compound	case	theory	remark	result
Al-for-Hf substitution in a monoclinic HfO₂(010) stack with Mo(110) electrodes on both sides	within the monoclinic HfO₂ layer, d = 5.5 Å from the electrode's outermost plane, interface 1, 7 O neighbours, 9.4×10¹³ cm^-2	LAK	one site in one model	charge state at the electrode's Fermi level -1 e; number of Bader electrons that the electrode gains from the defect -0.19; Bader charge of the Al atom 2.60 e
La-for-Al substitution in the TiN(001)/a-Al₂O₃/TiN(001) stack (excess O: 5.2 nm⁻²)	interface #1, 6.3 Å from the electrode's outermost atomic layer, in amorphous Al₂O₃, CN = 6 (O), 8.6×10¹³/cm²	DFT-HSE06	one site in one model	charge state at the electrode's Fermi level 0.00 e; number of Bader electrons that the electrode gains from the defect 0.08; length of the La atom's shortest bond, to O 2.220 Å; Bader charge of the La atom 2.14 e
single missing O atom in a stack of monoclinic HfO₂(010) between two TiN(001) electrodes with 7.5 further O atoms per nm²	within the monoclinic HfO₂ layer, d = 9.7 Å from the electrode's outermost plane, interface 2, 4 Hf neighbours, 9.4×10¹³ cm^-2	DFT-r2SCAN	one site in one model; another charge is nearly as low	charge state at the electrode's Fermi level 1 e; number of Bader electrons that the electrode gains from the defect 0.34; shortest distance across the vacancy, Hf-Hf 3.53 Å